Calculated properties

1. OH-terminated α-cristobalite SiO<sub>2</sub>(101) with 4.9 single Si-OH groups per nm², band of the Hf-N stretch of NH2 bonded to Hf (mixed with the rock of NH2 bonded to Hf; one mode per cell) at the reacting site after the step O-HfI3* + NH3 → O-HfI2(NH2)* + HI (earlier: HfI4 binds at O-H and loses I as HI), 1.6 nm² cell: DFT (PBEsol) (remark: not checked against measurements; another conformer than in r2SCAN+rVV10; the product may have lower forms; rough, from few k-points) IR band intensity per simulation cell (sum over both field directions parallel to the surface) 63 km/mol